First-principles data

compound & space group & system & method & remark & mean electron effective mass [electron masses] \\
\hline
monoclinic WMo2S3Te3 & Cm, no. 8 & - & LDA & doubtful & 0.54 \\
monoclinic ordered GaSe0.5S0.5 & Pm, no. 6 & - & r²SCAN+rVV10 & doubtful & 0.40 \\
tetragonal PbSn4S5 & I4, no. 79 & - & r²SCAN+SOC & doubtful: the gap is so narrow that the bands may be inverted & 0.10 \\
tetragonal Cu2CdSiS4 & I-42m, no. 121 & - & HISS & - & 0.24 \\
monoclinic ordered Hf0.6Zr0.4S0.4Se1.6 & Cm, no. 8 & - & HSE06+D3(BJ) & doubtful & 0.54 \\
monoclinic ZrTeS4 & C2/m, no. 12 & sheet, 3 ML & GLLB-SC & doubtful & 0.36 \\
monoclinic ordered Cs1.5Rb0.5CdPb & Pm, no. 6 & - & PBEsol & doubtful: the gap is so narrow that the bands may be inverted & 0.45 \\
MgLiCuSiSTe3 & P1 & - & LDA & - & 0.33 \\
rhombohedral Cs4RbCuSb2 & R-3m, no. 166 & - & r²SCAN+SOC & - & 0.23 \\
monoclinic AuAsO4 & C2/c, no. 15 & - & r²SCAN & - & 2.02 \\
tetragonal CaZnW2O8 & I-4, no. 82 & - & PBEsol & - & 0.90 \\
BaSrW2O8 & I-4m2 & - & r²SCAN & - & 1.07 \\
Li4Nb4S7O & Cm & - & r²SCAN & doubtful & 0.88 \\
tetragonal Na2CdTiO4 & I-4, no. 82 & - & PBEsol & - & 0.65 \\
CaMgSn2O6 & R3 & - & PBEsol & - & 0.32 \\
cubic TiMnPtAl & F-43m, no. 216 & - & r²SCAN+rVV10 & - & 0.95 \\
CuS2C2O6F6 & P-1 & sheet, 1 layer & r²SCAN+D3(BJ) & doubtful & 3.60 \\
BeHg4S5 & I-4 & - & r²SCAN & - & 0.08 \\
K2CdSnS4 & C2 & - & PBEsol & - & 0.34 \\
tetragonal Cs2N3Br & P4/mbm, no. 127 & - & HSE06 & - & 0.68 \\
monoclinic NaMg2AlSeS3 & Cm, no. 8 & - & HSE06 & - & 0.27 \\
rhombohedral Cd2BiSbO6 & R3, no. 146 & - & r²SCAN & - & 0.74 \\
monoclinic ordered Mg1.5Hg0.5OS & C2, no. 5 & - & r²SCAN & - & 0.26 \\
orthorhombic ZrSnS4 & Pmn2_1, no. 31 & sheet, 2 ML & r²SCAN+rVV10 & - & 0.34 \\
W2S3Te & P2/m & sheet, 1 layer & TASK & - & 0.42 \\
orthorhombic NbVO5 & Pmn2_1, no. 31 & - & SOGGA & - & 1.40 \\
monoclinic PbZnCd2SSe3 & Pm, no. 6 & - & BLYP & - & 0.70 \\
tetragonal Li2TlAsS4 & I-42m, no. 121 & - & r²SCAN & - & 1.03 \\
orthorhombic ordered CdSe0.4S0.2Te0.4 & Imm2, no. 44 & - & PBEsol & doubtful: the gap is so narrow that the bands may be inverted & 0.05 \\
Cs3F2Cl & P-3m1 & - & r²SCAN & - & 0.43 \\
orthorhombic Ba4Mg4As3PO2 & Amm2, no. 38 & - & r²SCAN & - & 0.23 \\
monoclinic ordered Al2Te0.5S1.5Se & Cm, no. 8 & - & PBEsol & - & 0.35 \\